## KAsF6(001) surface in C2/m, 4.2 Å thick film
SevenNet-0 (machine-learned potential) results
surface energy per unit area: 0.04 J m-2

## InSb2Te4 in R-3m, ultrathin sheet, 2L
HSE03 results
work function φ: 4.60 eV

## PtAu4Ag4 intermetallic in I4/mmm, (001) face, 8.2 Å thick film
HSEsol results
work function φ: 4.73 eV

## magnesium zinc tungsten nitride (MgZn2WN4) in I-42m, (100) face, 9.4 Å thick film
HSE06 results
calculated direct band gap: 1.290 eV